First-principles data

We ran r²SCAN+rVV10, against HSE06's band edges on Pb on Bi's site in La3Bi5O8I4Cl4 in Cmm2 and found that its dopant acceptor ionisation energy from the valence-band edge is 0.16 eV and its ionization energy of the deepest defect level, measured from the nearer band edge is 0.16 eV.